According to r²SCAN, ZrOs2IrBe2 (Cmmm, No. 65) has a formation enthalpy of -0.29 eV/atom.